Calculated properties

According to ωB97X-D3(BJ), gaseous CF3CHO⁻ (doublet, anion of: trifluoroacetaldehyde) has a maximum Hirshfeld spin population on a single F atom of 0.04, a Hirshfeld Nα − Nβ for the C atom bearing no H of 0.11, a Hirshfeld group spin population ρ_spin(CH) of 0.44 and a Hirshfeld spin on O of 0.37.
At the rev-vdW-DF2 level, one tin atom incorporated on the silicon sublattice in the outermost plane of the silicon-terminated (111) face of NiSi2 (remark: this method missed its lab check on pure metals) shows an impurity formation energy E_form for Sn in place of Si, relative to the elemental solids α-Sn and Si of -0.32 eV and an energy change on moving the impurity to this site from an equivalent site 4.6 Å below the surface of -1.50 eV.
According to r2SCAN, Se replacing O (SeO) in α-Al2O3 (total magnetic moment 0 μB for q = +4 and 1 μB for q = +3) (remark: it has rearranged away from the named sites; one charge is never the lowest (negative U); an unsure charge correction; this method missed its lab check) has a (3+/4+) defect level above the top of the valence band of 2.31 eV and a (3+/4+) defect level below the bottom of the conduction band of 4.84 eV.
At the RPBE//rev-vdW-DF2 level, splitting of chemisorbed SiClI3 into adsorbed SiI3 and a chlorine adatom on Si-terminated NbSi2(10-12) (remark: the path may rise further; only an estimate, as no saddle converged; the reactant is unbound in this method, so this means little) shows a reaction barrier measured from the adsorbed reactant of 0.15 eV.
According to r2SCAN, H in an interstitial position paired with a vacancy on the O sublattice (H_i–V_O) in HfO4Zr (Pc) (C1-symmetry defect of charge +1 at a 3-fold coordinated oxygen site, polar orthorhombic structure with alternating (001) layers of hafnium and zirconium) (remark: the H fills the vacancy; the structure may be metastable in r2SCAN) has a shortest H–Hf bond length at the defect of 2.101 Å and a total spin moment m_spin of 0 μ_B.
At the transition-state theory on r²SCAN+rVV10 level, the reaction RuO4 → RuO4* (in which the surface's Si-N bond parts) at a full inhibitor layer of butyltrihydroxysilane (bound by Si(nBu)(OH)3 + NH2* → SiC4H11O3* + NH3; 3.4 per nm²), less one molecule per cell, on amorphous Si3N4 surface with 4.3 NH2 nm⁻² and 4.3 NH nm⁻² (1.16 nm² supercell, gas pressure 10 Pa) (remark: not checked against measurements; a structure isn't fully relaxed; from a constrained structure, not a true saddle; its edge-sharing tetrahedra may be unusually reactive; one patch of a glass that a learned potential made; other bonds change too; the reference layer relaxed to a lower form; the slab has a lower form; with estimated vibrations) shows a log10 of the first-order pre-exponential factor for reaction of the adsorbed species in s⁻¹ at 250 °C of 12.3 and a common logarithm of the forward reaction rate coefficient (per second, from the adsorbed state) at 250 °C of -29.5.
According to LDA, wurtzite ZnO with 16.7% Li and 16.7% Y on the cation sublattice (fully relaxed, single Zn32Li8Y8O48 SQS, single domain) (remark: the same calculation in r2SCAN+rVV10 missed its lab check) has a 33 component of the piezoelectric strain tensor d of 19.9 pm/V, a 31 component of the piezoelectric strain tensor d of -9.2 pm/V, a 15 component of the piezoelectric strain tensor d of -12.4 pm/V and a d33,f of a substrate-clamped film along the c axis of 9.63 pm/V.
At the scalar-relativistic CCSD(T) level, a pair of neutral Pd and W atoms in vacuum (ΔE = E_pair − ΣE_atom, lowest electronic state identified) (remark: not checked against measurements; lacks spin-orbit coupling, which matters here; less sure, as one determinant describes the pair poorly) shows an interatomic potential at 2.2 Å of -2.071 eV.
According to r²SCAN+rVV10, an (010)-oriented 180° domain boundary in polar orthorhombic HfO2, space group Pca2_1 (with the tetragonal pattern kept and the polar layers shifted by half a cell) (remark: not checked against measurements) has a theoretical band gap Eg (of a single domain, on the supercell's k-mesh) of 5.0 eV, a theoretical band gap Eg (with the walls, on the supercell's k-mesh) of 4.9 eV, a valence band maximum relative to that of a single domain of 0.06 eV and a change in conduction band minimum from the single-domain value of 0.01 eV.
At the vdW-DF2 level, 1,2,4-triazole adsorbed on W(110), with half a layer of O in threefold hollows (2×1) (coverage 0.88 per nm², reacted: split into C2H2N3 (on W) and H (on W), 1 C-H bond opened) (remark: not checked against measurements; other products may be lower) shows an energy change on reactive adsorption of the gas-phase molecule (negative if exothermic) of -1.14 eV.
According to DLPNO-CCSD(T)/CBS//B3LYP-D4 plus ωB97M-V/SMD solvation, the aqueous cleavage of the Si-Si bond of SiH2(OH)-SiH2CH3 (a cluster model of carbon-doped silicon) by F⁻ (3 further explicit waters, etchant at 1 mol/L, associative path) (remark: this method missed its lab check) has a G_rel of the reactant complex (RC) at 25 °C, with the infinitely separated reactants set to zero of 23.5 kJ/mol, a relative Gibbs energy of intermediate 1 (adduct, 25 °C, separated reactants = 0) of 41.3 kJ/mol, a Gibbs free energy of TS2 (Si–Si bond cleavage) relative to the separated reactants at 25 °C of 89.7 kJ/mol, a free energy of intermediate 2, with the bond cleaved and a new group on the centre, relative to the isolated reactants at 25 °C of 80.4 kJ/mol, a ΔG(TS3, 2 H transfers) vs. separated reactants at 25 °C of 82.0 kJ/mol and a ΔGPC relative to isolated reactants (T = 25 °C) of -70.8 kJ/mol.
According to PBE0-D3(BJ), the gas-phase reaction LaCp3 + H2O → LaCp2(OH) + CpH has a transition-state imaginary wavenumber (magnitude) of 896 1/cm, a transition-state O-H bond length (bond being broken) of 1.403 Å, a transition-state La-C bond length (bond being broken) of 3.112 Å, a forming C-H bond length in the transition state of 1.285 Å and a forming La-O bond length in the transition state of 2.333 Å.